Q: What does SCAN+rVV10 give for CsLiSnCl6 (P312) (remark: doubtful: it includes the strain energy of another functional's geometry)?
A: The E_f is -1.67 eV atom⁻¹.